1. Li4CuCl5 in R3m: DFT-r2SCAN unit-cell parameter a 3.849 angstrom, c-axis length 47.02 angstrom
2. Sr2HfTiO6 in C2/m, neutral F interstitial, 30-atom cell: r²SCAN+rVV10 net spin magnetisation per cell 1 μ_B, maximum site-projected spin moment 0.451 μ_B
3. Ba₂Au₅Ag₅ in Pmmm, #47, neutral silver vacancy defect (next to 3 Ag and 5 Au), 24-atom supercell: MGGAC DOS within ~0.4 eV of EF 0.383 states/eV per atom
4. FrCuF₃ in I4/mcm, #140, gold-for-copper substitution, 1 out of 6: DFT-r2SCAN reflectance R at λ = 589 nm 2.544 %, real refractive index (589 nm) 1.010, optical constant k at λ = 589 nm 0.325, real refractive index (193 nm) 1.707, optical constant k at λ = 193 nm 0.129
5. NiAgSe₃, film with its surfaces parallel to the (010) planes, approximately 12 Å thick, indexed in the ordered unit cell, with Te on the outermost Se sites: DFT-r2SCAN electron work function 4.95 eV
6. Fr3As in P63/mmc, (0001) surface, 5.7 Å film: DFT-r2SCAN average nearest-neighbor distance 3.935 angstrom, geometric slab thickness excluding atomic radii 4.123 angstrom, shortest interatomic distance d_min 3.748 angstrom
7. MgZn₄Te₅ in I4̄m2, #119: DFT-HSE06 computed maximum gap around the Fermi energy 2.282 eV, computed highest occupied to lowest unoccupied eigenvalue gap 2.282 eV
8. CsCl-type YAl, neutral aluminum on the yttrium site, 32-atom supercell: LAK DOS within ~0.4 eV of EF 0.371 states/eV per atom
9. Zn3GeSb4 in I-42m, neutral Ge-on-Zn antisite (site 1 of 2), 32-atom cell: DFT-PBEsol DOS within ~0.4 eV of EF 0.387 states/eV per atom
10. L12 NbRu3 in Pm-3m: TM DOS within ~0.4 eV of EF 1.108 states/eV per atom
11. InGaBi2 in C2/m: DFT-PBEsol DOS within ~0.2 eV of EF 0.462 states/eV per atom
12. CrPS₃Te, zinc-for-chromium substitution in a sheet, 1 out of 6: MGGAC VBM depth below vacuum 6.43 eV
13. Ti₄IrRh in P4/mmm, #123, (101)-oriented surface, 5.8 Å slab: HSEsol+SOC (remark: doubtful: it includes the strain energy of another functional's geometry) E_surf 2.77 J/m²
14. BaPd₆Sb₄ in P6̄m2, #187, tin-for-antimony substitution (9-fold site), 1 out of 12: DFT-HSE06 substitutional energy -0.11 eV
15. Cs2LiCrBr6 in P-3m1, (11-20) surface, 11.2 Å film: DFT-PBEsol E_surf 0.16 J/m²
16. laitakarite (Bi₄Se₃), indium-for-bismuth substitution (6-fold site), 1 out of 16: r²SCAN-L (remark: doubtful: it includes the strain energy of another functional's geometry) substitutional energy -0.29 eV
17. Mo₂CoB₂ in Immm, #71, (100)-oriented surface, 6.3 Å slab: DFT-HSE06 electron work function 4.41 eV
18. In₄PAs₃ in R3̄m, #166, (101̄0)-oriented surface, 3.4 Å slab: DFT-PBEsol (remark: doubtful) DOS within ~0.2 eV of EF 0.429 states/eV per atom
19. LaNbO4 in Cmc21, (010) surface, 14.6 Å film: r²SCAN+D3(BJ) E_surf 0.94 J/m²
20. CaZn₃Al in I4mm, #107, (100)-oriented surface, 6.2 Å slab: HSEsol DOS within ~0.2 eV of EF 0.489 states/eV per atom
21. aluminum selenide (Al₂Se₃) in Imm2, #44, (110)-oriented surface, 7.3 Å slab: GW (G0W0@r²SCAN) computed minimum vertical band gap 4.524 eV; vs experiment: bulk Al2Se3 (defect wurtzite, P63mc): band gap = 3.1 eV (300 K)
22. CrSb3SeS7 in R3m: rev-vdW-DF2 formation energy per atom -0.38 eV atom⁻¹
23. WMo3 in Fm-3m, (110) surface, 4.4 Å film: r²SCAN+SOC electron work function 4.42 eV
24. Pb4SnSeTe4 in I4mm: DFT-PBEsol formation energy per atom -0.38 eV atom⁻¹